Task: estimate the HSE06 ΔSCF on r2SCAN+rVV10 geometries result for a surface Ti atom (bonded to 5 O, and to Cl of the adsorbate; 0.8 Å below the adsorbate-free surface's top heavy atom) beside intact adsorbed HCl on clean anatase-TiO2(101) slab (adsorbed at an areal density of 0.86/nm²) (remark: its lab check passed, but had no case like this; its calibration, in a metal, may not carry over; less sure for a transition metal in a compound).
Answer: Ti 2p3/2 core-level binding energy (CLBE, from the surface's pre-adsorption vacuum level, aligned to one measured peak) 463.61 eV